First-principles data

| Crystal | Symmetry | Theory | Remark | Result |
|---|---|---|---|---|
| ZnCdHgAsI$_{3}$ | Pm | PBEsol+D3(BJ) | - | reciprocal of the direction-averaged inverse hole effective mass 0.401 m0 |
| CaMgSbH | P4/nmm | LDA (VWN) | doubtful: the gap is so narrow that the bands may be inverted | reciprocal of the direction-averaged inverse hole effective mass 0.435 m0 |
| BeCuGaSe3 | Cm | r2SCAN+SOC | doubtful | reciprocal of the direction-averaged inverse hole effective mass 0.396 m0 |
| Na6O2S | P-31m | mTASK | doubtful | reciprocal of the direction-averaged inverse hole effective mass 6.590 m0 |
| KScTi$_{2}$O$_{6}$ | Imm2 | DFT (PBEsol) | - | reciprocal of the direction-averaged inverse hole effective mass 0.975 m0 |
| Hf$_{4}$ZrS$_{6}$Se$_{4}$ | P3m1 | BEEF-vdW | - | reciprocal of the direction-averaged inverse hole effective mass 0.333 m0 |
| Rb$_{2}$TeBr$_{4}$I$_{2}$ | I4/m | DFT (LDA) | - | reciprocal of the direction-averaged inverse hole effective mass 1.006 m0 |
| K$_{3}$Sc$_{2}$AlSb$_{3}$H$_{3}$ | R3 | r2SCAN+SOC | - | reciprocal of the direction-averaged inverse hole effective mass 2.878 m0 |
| ordered Cs$_{0.2}$K$_{0.8}$Cl | Immm | DFT (r2SCAN) | doubtful | reciprocal of the direction-averaged inverse hole effective mass 1.362 m0 |
| antiperovskite Mg$_{3}$NBi | - | DFT (r2SCAN) | - | reciprocal of the direction-averaged inverse hole effective mass 0.161 m0; Voigt–Reuss–Hill shear modulus 62.90 GPa; Young's modulus (Voigt–Reuss–Hill average) 150.3 GPa; elastic stiffness c11 147.2 GPa; elastic stiffness c12 49.66 GPa |
| Ca2TaN3 | C2/c | DFT (LDA) | - | reciprocal of the direction-averaged inverse hole effective mass 0.521 m0 |
| ordered SiS$_{0.5}$Te$_{1.5}$ | Cm | rVV10 | doubtful: the gap is so narrow that the bands may be inverted | reciprocal of the direction-averaged inverse hole effective mass 1.236 m0 |
| RbNaS | F$\bar{4}$3m | DFT (r2SCAN) | doubtful | reciprocal of the direction-averaged inverse hole effective mass 2.732 m0 |
| Li$_{4}$BaP$_{2}$ | R$\bar{3}$m | DFT (PBEsol) | - | reciprocal of the direction-averaged inverse hole effective mass 0.482 m0; Voigt–Reuss–Hill shear modulus 33.03 GPa; Young's modulus (Voigt–Reuss–Hill average) 78.48 GPa; elastic stiffness c11 94.99 GPa; elastic stiffness c12 18.34 GPa |
| ScAl$_{5}$N$_{6}$ | P3m1 | DFT (r2SCAN) | - | reciprocal of the direction-averaged inverse hole effective mass 1.441 m0 |
| Al2Se5 | I4/m | SCAN+rVV10 | doubtful | reciprocal of the direction-averaged inverse hole effective mass 0.697 m0 |